Simulation summary

[HSE06-D3(BJ)//r2SCAN+rVV10 with a ωB97M-V cluster correction] α-cristobalite SiO2(101) with 4.9 single silanols per nm², reaction O-H* + Si(OMe)4 + NH3 → O-Si(OMe)3* + MeOH + NH3 (first ligand exchange), 1.63 nm² cell (remark: not checked against measurements): pre-reaction co-adsorption energy of both molecules, negative if bound = -1.72 eV, final-state energy with the by-product desorbed, referenced to the isolated reactants = -0.69 eV, energy of reaction with all products still adsorbed, relative to the isolated reactants = -1.76 eV, E_des (both gaseous products) = 1.07 eV